Computed values

* InSb3 in Cmcm: r2SCAN+rVV10 formation energy -0.03 eV per atom
* V4Pt5Zn in P4/mmm: r²SCAN largest on-site spin moment (sphere-integrated) 1.18 μ_B
* tetragonal K₄AuO₄ in No. 87: r²SCAN effective mass of conduction electrons within the a–b plane 12 m_e
* tetragonal La₂MgCu₄Ga₃ in No. 115: r²SCAN bare Drude plasma energy 3.96 eV, smallest principal value of unscreened ħω_p 3.26 eV, ħω of the lowest plasmon 12.82 eV, −Re(ε)/Im(ε) at a wavelength of 633 nm 0.45, solar absorptivity of the opaque material 37 %, visible light transmittance of a 10 nm film 34 %
* Na4LaNp3Se8 in R-3m: r2SCAN+rVV10 La 5d orbital occupancy per atom 1.8, La 4f orbital occupancy per atom 0.2, DOS-weighted average of E − E_VBM over occupied La 4f states -2.17 eV, Np 6d orbital occupancy per atom 1.9, Np 5f orbital occupancy per atom 4.2, DOS-weighted average of E − E_VBM over occupied Np 5f states -0.68 eV
* cubic Rb₂LiYCl₆ in No. 225: r2SCAN+rVV10 volume per atom 26.9 Å³/atom
* hexagonal LiCdF₃ in No. 182: r²SCAN hole effective mass in the ab plane 2.3 m_e, m*_h,∥c 2.6 m_e
* monoclinic Mo₂Co₃Ir₃ in No. 6, 193Ir Mössbauer parameters: r²SCAN average Mössbauer isomer shift (IS) referenced to iridium metal 1.19 mm/s
* La2UN4 in Pbam: r²SCAN single-crystal elastic constant C44 88.7 GPa, single-crystal elastic constant C55 35.9 GPa, single-crystal elastic constant C66 71.9 GPa
* tetragonal Pd₅AgTe in No. 123: r²SCAN density of states at the Fermi level 0.38 per eV per atom
* tetragonal SrNiC in No. 129: r2SCAN+rVV10 formation energy 0.09 eV per atom
* tetragonal LiBiO₂ in No. 129: HSE computed min. direct gap 1.67 eV, computed band gap in the presence of spin-orbit coupling 1.39 eV, computed minimum direct band gap with spin-orbit coupling 1.39 eV
* antifluorite Na₂O: HSE computed band gap 3.50 eV
* SrGaTeO6 in P-31c: r²SCAN Ga 4s orbital occupancy per atom 0.5, barycentre of the filled part of the Ga 4s band referenced to the Fermi energy -5.41 eV, Ga 4p orbital occupancy per atom 0.7, barycentre of the filled part of the Ga 4p band referenced to the Fermi energy -3.36 eV, Te 5s orbital occupancy per atom 0.7, barycentre of the filled part of the Te 5s band referenced to the Fermi energy -8.77 eV
* In2WO6 in P42/mnm: r²SCAN O 2p orbital occupancy per atom 4.9, DOS-weighted average of E − E_VBM over occupied O 2p states -2.47 eV
* C20H26N4O6S2 in P-1: r2SCAN+rVV10 formation energy -0.22 eV per atom
* PaRu2Au in P4/mmm: r²SCAN resistivity × MFP, worst axis 13.1 ×10⁻¹⁶ Ω m², spin polarisation of the current -13 %
* hexagonal ZrMo₂ in No. 194: r²SCAN Zr 4d orbital occupancy per atom 2.9, barycentre of the filled part of the Zr 4d band referenced to the Fermi energy -1.69 eV, Mo 4d orbital occupancy per atom 5.2, barycentre of the filled part of the Mo 4d band referenced to the Fermi energy -2.22 eV
* Na2CaPuBr8 in P2/m: r2SCAN+rVV10 shifted to the HSE06 gap computed onset–gap separation (E_onset − E_gap) 0.04 eV, optical absorption edge at 10 μm⁻¹ (direct transitions only) 4.38 eV, absorption coefficient at 589 nm from direct transitions 6.0 per μm, photovoltaic efficiency limit of a 0.5 μm film from direct optical transitions 29.5 %
* trigonal Ag₄ZnGa₇ in No. 164: r²SCAN 4d-projected local density of states at the Fermi level per eV per silver atom 0.061, 3d-projected local density of states at the Fermi level per eV per zinc atom 0.012, 4s-projected local density of states at the Fermi level per eV per gallium atom 0.099, 4p-projected local density of states at the Fermi level per eV per gallium atom 0.30
* orthorhombic Hf₂ZrNi₄Ge₂Si₂ in No. 71: r²SCAN computed band gap 0.00 eV
* orthorhombic Y₂Au₃Al₅ in No. 36: r²SCAN resistivity × MFP, worst axis 124 ×10⁻¹⁶ Ω m²
* tetragonal K₃SeF₇ in No. 127: r²SCAN n-type DOS effective mass 6.5 m_e, effective conduction band density of states (300 K) 4.2e+20 cm^-3, energy difference between the first and second conduction bands 0.00 eV, m_h 7.7 m_e, valence-band density-of-states effective mass 10 m_e, VB effective density of states at 300 K 8e+20 cm^-3
* tetragonal BaAg₆P₂ in No. 123: r²SCAN volume per atom 20.2 Å³/atom